Ag5AuIn2 (space group #55) / r2SCAN meta-GGA / shortest Au–In bond length 2.89 Å / first-neighbor distance r(Ag–Ag) 2.92 Å
La6SbP2S3 (space group #12) / r2SCAN+rVV10 / bulk resistivity times mean free path along the axis where the product is largest 29.4 ×10⁻¹⁶ Ω m²
La5Si3O (space group #193) / r2SCAN meta-GGA / unscreened free-electron (Drude) plasma energy 1.87 eV / minimum unscreened plasma energy over polarizations 1.64 eV / lowest bulk plasmon energy 12.69 eV / solar absorptivity of the opaque material 54 % / T_lum (film thickness 10 nm) 29 % / width of the photon-energy range with hyperbolic dispersion 0.00 eV
C22H25NO5S (space group #1) / r2SCAN+rVV10 / electron density-of-states effective mass 12 m0 / effective DOS N_c (T = 300 K) 1e+21 cm^-3 / splitting between the lowest and second-lowest conduction bands 0.43 eV / valence-band hole effective mass 14 m0 / hole density-of-states effective mass 9.2 m0 / VB effective density of states at room temperature 7e+20 cm^-3
Ca4ZrPd5 (space group #123) / r2SCAN meta-GGA / imaginary dielectric function ε_2 (interband only) at 0.5 eV 46 / imaginary dielectric function ε_2 (interband only) at 0.75 eV 69 / imaginary dielectric function ε_2 (interband only) at 1 eV 54 / imaginary dielectric function ε_2 (interband only) at 1.25 eV 29 / imaginary dielectric function ε_2 (interband only) at 1.5 eV 16 / imaginary dielectric function ε_2 (interband only) at 2 eV 8.8
C6H6AgClO4 (space group #63) / r2SCAN+rVV10 / elastic stiffness C44 15.8 GPa / elastic stiffness C55 14.0 GPa / elastic stiffness C66 3.8 GPa
Y2MgAu3Ga4 (space group #115) / r2SCAN meta-GGA / bulk resistivity times mean free path along the axis where the product is largest 19.4 ×10⁻¹⁶ Ω m²
LiCaAlH6 (space group #163) / r2SCAN meta-GGA / hole effective mass m_h* in the (001) plane 0.99 m0 / hole effective mass along the c axis 0.85 m0